DFT results

r²SCAN+SOC predicts that 2-MnP4 (P-1) has a hole-band spin splitting of 0.00 meV, a valence-band spin-splitting constant of 0.00 eV Å, a conduction-electron spin splitting of 0.00 meV and a conduction-band spin-splitting coefficient α of 0.00 eV Å.
r²SCAN+SOC gives RbLiLa2O4 (Cmcm) a hole-band spin splitting of 0.00 meV, a valence-band spin-splitting constant of 0.00 eV Å, a conduction-electron spin splitting of 0.00 meV and a conduction-band spin-splitting coefficient α of 0.00 eV Å.
r²SCAN+SOC gives Ca4Bi2O9 (P21/c) a hole-band spin splitting of 0.00 meV, a valence-band spin-splitting constant of 0.00 eV Å, a conduction-electron spin splitting of 0.00 meV and a conduction-band spin-splitting coefficient α of 0.00 eV Å.
r²SCAN+SOC predicts that Ba3Sr2CaTe6 (C2/m) has a hole-band spin splitting of 0.00 meV, a valence-band spin-splitting constant of 0.00 eV Å, a conduction-electron spin splitting of 0.00 meV and a conduction-band spin-splitting coefficient α of 0.00 eV Å.
r²SCAN+SOC predicts that F4 Ge1 Zn1 (C2/c) has a hole-band spin splitting of 0.00 meV, a valence-band spin-splitting constant of 0.00 eV Å, a conduction-electron spin splitting of 0.00 meV and a conduction-band spin-splitting coefficient α of 0.00 eV Å.
r²SCAN+SOC gives Cu2 F2 Se1 Sr2 Te1 (P4mm) a hole-band spin splitting of 0.00 meV, a valence-band spin-splitting constant of 0.05 eV Å and a conduction-electron spin splitting of 0.00 meV.
r²SCAN+SOC gives Ge2 O8 Pa1 Rb3 (P-3m1) a hole-band spin splitting of 0.00 meV, a valence-band spin-splitting constant of 0.00 eV Å, a conduction-electron spin splitting of 0.00 meV and a conduction-band spin-splitting coefficient α of 0.00 eV Å.
r²SCAN+SOC gives C14H19BO4 (P21) a hole-band spin splitting of 1 meV and a conduction-electron spin splitting of 0.00 meV.
r²SCAN+SOC gives Ca1 Cd3 F8 (Pm-3m) a hole-band spin splitting of 0.00 meV, a valence-band spin-splitting constant of 0.00 eV Å, a conduction-electron spin splitting of 0.00 meV and a conduction-band spin-splitting coefficient α of 0.00 eV Å.
r²SCAN+SOC predicts that Ag1 Bi1 O6 Sr3 (R-3c) has a hole-band spin splitting of 0.00 meV, a valence-band spin-splitting constant of 0.00 eV Å, a conduction-electron spin splitting of 0.00 meV and a conduction-band spin-splitting coefficient α of 0.00 eV Å.
r²SCAN+SOC predicts that La2 N5 P1 Th1 (I4/mcm) has a hole-band spin splitting of 0.00 meV, a valence-band spin-splitting constant of 0.00 eV Å, a conduction-electron spin splitting of 0.00 meV and a conduction-band spin-splitting coefficient α of 0.00 eV Å.
r²SCAN+SOC gives Li2V2O5F2 (Cc) a hole-band spin splitting of 6 meV and a conduction-electron spin splitting of 14 meV.
r²SCAN+SOC gives C12H44Cl6N6O4 (P-1) a hole-band spin splitting of 0.00 meV, a valence-band spin-splitting constant of 0.00 eV Å, a conduction-electron spin splitting of 0.00 meV and a conduction-band spin-splitting coefficient α of 0.00 eV Å.
r²SCAN+SOC predicts that Ba2 Bi1 Sb1 Zn1 (Cmc21) has a hole-band spin splitting of 39 meV, a valence-band spin-splitting constant of 1.4 eV Å, a conduction-electron spin splitting of 31 meV and a conduction-band spin-splitting coefficient α of 1.3 eV Å.
r²SCAN+SOC gives Br3 Ge2 I1 (C2/m) a hole-band spin splitting of 0.00 meV, a valence-band spin-splitting constant of 0.00 eV Å, a conduction-electron spin splitting of 0.00 meV and a conduction-band spin-splitting coefficient α of 0.00 eV Å.
r²SCAN+SOC predicts that Cl6 Cs1 I1 (C2/c) has a hole-band spin splitting of 0.00 meV, a valence-band spin-splitting constant of 0.00 eV Å, a conduction-electron spin splitting of 0.00 meV and a conduction-band spin-splitting coefficient α of 0.00 eV Å.